DFT results

transition-state theory on r²SCAN+rVV10 gives the reaction [C6H6N]* + Hf(OiPr)4 → OiPr* + [C6H6N]Hf(OiPr)3 (Hf(OiPr)4 = tetraisopropoxohafnium) at a full inhibitor layer of aniline (bound by aniline + OH* → C6H6N* + H2O; 4.2 per nm²), less one molecule per cell, on OH-terminated amorphous HfO$_{2}$ (6.7 OH nm⁻²) (1.19 nm² slab cell, gas phase at 10 Pa) (remark: not checked against measurements; in the adsorbed product the ligand only bridges to the surface; one patch of a glass that a learned potential made; the separated products may be too high; with estimated vibrations) an E$_{A}$ (Arrhenius) for volatile product desorption at 250 °C of 1.08 eV, a log10(ν$_{des}$ / s⁻¹) of the gaseous product at 250 °C of 22.0 and a log10 k in s⁻¹ for the product desorption step at 250 °C of 11.6. transition-state theory on HSE06-D3(BJ)//r²SCAN+rVV10 gives the reaction O-H* + Ni(dmap)2 → O-Ni(dmap)* + Hdmap (Ni(dmap)2 = bis(1-dimethylamino-2-propoxo)nickel) on methylated amorphous SiO2 (a model of SiOCH), with 2.8 Si-CH3 and 1.4 OH per nm² (1.45 nm² cell, gas at 10 Pa) (remark: not checked against measurements; one patch of a glass that a learned potential made; the slab may have a lower form) an E$_{A}$ (Arrhenius) for volatile product desorption at 250 °C of 1.12 eV and a log10 k in s⁻¹ for the product desorption step at 250 °C of 8.6.